DFT results

Task: estimate the MS2 result for a sheet of NiSbS3 (remark: doubtful: a missing or small moment may come from starting with too little spin, or none).
Answer: ionisation energy 5.17 eV

Q: What does HSE06@PBE give for a nanosheet of GeSe?
A: The ionisation energy is 4.36 eV.

Q: What does PBE+D3 give for a nanosheet of InSbTe3 (+2% uniaxial strain along the shortest lattice vector) (remark: doubtful)?
A: The ionisation energy is 4.89 eV.

Task: estimate the HSE06 hybrid DFT result for a nanosheet of ScSbSe2Te (biaxial strain ε_∥ = +1%) (remark: doubtful).
Answer: ionisation energy 5.06 eV

Task: estimate the SCAN result for a sheet of ZrS2.
Answer: ionisation energy 6.83 eV

Q: What does DFT (PBE) give for a nanosheet of CrCl3 (constrained to the CrBr3 lattice)?
A: The ionisation energy is 6.71 eV.

Q: What does HSE06 hybrid DFT give for a sheet of Mo3Se5S (remark: doubtful)?
A: The ionisation energy is 5.93 eV.

Task: estimate the PBE+D3 result for a nanosheet of SnO (biaxial strain ε_∥ = +1.6%).
Answer: ionisation energy 5.36 eV

Q: What does DFT (PBEsol) give for a nanosheet of HfZrS4 (+1.6% uniaxial strain along the shortest lattice vector)?
A: The ionisation energy is 6.32 eV.

Task: estimate the rSCAN result for a nanosheet of SnGeO4 (+1.6% uniaxial strain along the shortest lattice vector).
Answer: ionisation energy 8.84 eV

Task: estimate the DFT (PBE) result for a nanosheet of BiSbSeTe2 (biaxial strain ε_∥ = +2%).
Answer: ionisation energy 5.31 eV

Task: estimate the DFT (PBE) result for a nanosheet of NiIBr (biaxial strain ε_∥ = +1%) (remark: doubtful).
Answer: ionisation energy 5.11 eV

Task: estimate the HSEsol result for a nanosheet of MoWS4 (+4.5% in-plane uniaxial strain perpendicular to the shortest lattice vector, other dimensions fixed).
Answer: ionisation energy 6.19 eV

Q: What does WC give for a nanosheet of MoSSe (biaxial strain ε_∥ = +3%)?
A: The ionisation energy is 5.57 eV.

Task: estimate the DFT (PBEsol) result for a sheet of SnSSe (+3% biaxial strain in its plane) (remark: doubtful).
Answer: ionisation energy 6.62 eV

Task: estimate the DFT (PBE) result for a nanosheet of BiCl3 (biaxial strain ε_∥ = -2.4%).
Answer: ionisation energy 7.35 eV

Q: What does HSE06@PBE give for a nanosheet of Ge2SSe (biaxial strain ε_∥ = +2.4%)?
A: The ionisation energy is 5.27 eV.

Q: What does HSE06@PBE give for a nanosheet of Sn3Se4S2 (-1% in-plane uniaxial strain perpendicular to the shortest lattice vector)?
A: The ionisation energy is 6.68 eV.

Task: estimate the HSE06@PBE result for a nanosheet of Ga4TeSeS2 (remark: doubtful).
Answer: ionisation energy 6.00 eV

Q: What does DFT-LDA give for a nanosheet of WMoSe3Te (remark: doubtful)?
A: The ionisation energy is 5.57 eV.

Q: What does DFT (PBE) give for a nanosheet of SnZrF6 (biaxial strain ε_∥ = -0.5%)?
A: The ionisation energy is 6.94 eV.

Task: estimate the HSE06@PBE result for a nanosheet of SnS2.
Answer: ionisation energy 7.37 eV

Task: estimate the DFT (PBEsol) result for a nanosheet of SnPt3S8.
Answer: ionisation energy 6.11 eV

Task: estimate the optB88-vdW result for a nanosheet of SnO2.
Answer: ionisation energy 8.87 eV

Q: What does optB86b-vdW give for a nanosheet of HfPt3Se8 (biaxial strain ε_∥ = +1.6%)?
A: The ionisation energy is 5.53 eV.

Task: estimate the DFT (PBE) result for a nanosheet of MoTe2 (biaxial strain ε_∥ = +6%).
Answer: ionisation energy 5.03 eV

Q: What does LAK give for a nanosheet of In2SeS (biaxial strain ε_∥ = +1%) (remark: doubtful)?
A: The ionisation energy is 6.54 eV.

Task: estimate the r2SCAN meta-GGA result for a sheet of SbI3 (-0.8% biaxial strain in its plane).
Answer: ionisation energy 6.33 eV

Task: estimate the DFT (PBE) result for a sheet of SnSb2Te4.
Answer: ionisation energy 4.16 eV

Task: estimate the r2SCAN meta-GGA result for a nanosheet of ReNbS2Te2 (biaxial strain ε_∥ = +3.6%) (remark: doubtful).
Answer: ionisation energy 4.37 eV

Q: What does rev-vdW-DF2 give for a sheet of Hf3S5Se (+1.5% biaxial strain in its plane)?
A: The ionisation energy is 6.58 eV.

Q: What does DFT (PBE) give for a nanosheet of AgGaBr4?
A: The ionisation energy is 6.17 eV.